Q: What does r2SCANh give for Cd4 Hg1 S1 Te4 (I-4, no. 82)?
A: The theoretical band gap is 1.36 eV.

Task: estimate the HSE06 result for a slab model of the (110) surface of Ga1 Mg1 Ni2 (≈8 Å thick, Ga → Al substitution at the outermost Ga sites).
Answer: theoretical band gap 0.00 eV

Task: estimate the HSE12s result for a (10-11)-oriented surface of copper germanide (Cu3Ge) (P6_3/mmc, no. 194) (12.2-Å-thick slab).
Answer: theoretical band gap 0.00 eV

Q: What does rMS-RPBEl give for a slab model of the (110) surface of Hf1 In1 Ni1 Pt1 (~9 Å thick)?
A: The theoretical band gap is 0.00 eV.

Task: estimate the optB88-vdW result for the Cd1 K2 S4 Sn1 (001) surface (I-42m, no. 121) (16.8-Å-thick slab).
Answer: theoretical band gap 0.24 eV
When bulk Cd1 K2 S4 Sn1 (monoclinic) is measured, the band gap is 2.2 eV.

Task: estimate the r2SCAN result for the Al3 Co2 Ni1 (101) surface (P4/mmm, no. 123) (10.7-Å-thick slab).
Answer: theoretical band gap 0.00 eV

Q: What does mBJ give for Ba1 Pd1 Te1 (Fdd2, no. 43)?
A: The theoretical band gap is 0.67 eV.

Q: What does HSE06 give for the (100) surface of Zr3TiO8 (Cmmm) (10.1 Å film)?
A: The theoretical band gap is 3.87 eV.

Q: What does HSE06 give for Ag1 Au1 Hf1 (P4/nmm, no. 129)?
A: The theoretical band gap is 0.00 eV.

Q: What does HSE06 give for the In5 Rh2 (110) surface (C2/m, no. 12) (11.1-Å-thick slab)?
A: The theoretical band gap is 0.00 eV.

Q: What does r2SCAN give for a sheet of Pt3Sn2SeS9 (Cm) (2 layers)?
A: The theoretical band gap is 1.25 eV.

Task: estimate the r2SCAN result for the (100) surface of Sc4TiN4 (I4/m) (13.9 Å film).
Answer: theoretical band gap 0.00 eV